1. Hf₃O (11-23) (space group #167): r2SCAN γ_surf 1.99 J/m2
2. Sc₂TiMn₃Si₃ (1 2 2) (space group #38): r2SCAN γ_surf 1.78 J/m2
3. Na₂CdZnBr₄ (1 0 2) (space group #121): r2SCAN (remark: perhaps lowered by a distortion) γ_surf 0.06 J/m2
4. Fe3Sb (space group P63/mmc), (10-10) surface: r2SCAN γ_surf 0.85 J/m2
5. ZrTiVMn3 (space group P-3m1), (10-11) surface: r2SCAN γ_surf 2.14 J/m2
6. Hf8C2N3 (space group C2/m), (20-1) surface: r2SCAN γ_surf 2.35 J/m2
7. L21 Co₂MnSb (1 1 0): r2SCAN γ_surf 1.60 J/m2
8. Sr₂ScCrAsO₃ (0 0 1) (space group #129): r2SCAN γ_surf 0.92 J/m2
9. Sr₆BiFe(BO₃)₆ (3-2-12) (space group #148): r²SCAN+U γ_surf 0.84 J/m2
10. Co₂SiO₄ (0 0 1) (space group #70): r2SCAN γ_surf 0.75 J/m2
11. aragonite (CaCO₃), (1 1 2) slab: r2SCAN γ_surf 0.60 J/m2 [lab value: CaCO3 (R-3c): surface energy = 0.23 J/m² (single crystal, solid-vapour)]
12. Mn₄Cu₂Au₂N (0 0 1) (space group #139): r2SCAN γ_surf 1.20 J/m2